DFT results

## GaY$_3$Zn$_2$ [P$\bar{3}$m1, No. 164]
PBEsol results
phonon-limited resistivity at 300 K: 49.8 μΩ cm

## HfZn$_2$Zr [P4/mmm, No. 123]
r2SCAN results
phonon-limited resistivity at 300 K: 23.4 μΩ cm

## CMo$_3$NTa [Cm, No. 8]
PBEsol results
phonon-limited resistivity at 300 K: 26.8 μΩ cm

## Mo$_3$Nb$_2$Ti [P4/mmm, No. 123]
PBEsol results
phonon-limited resistivity at 300 K: 11.7 μΩ cm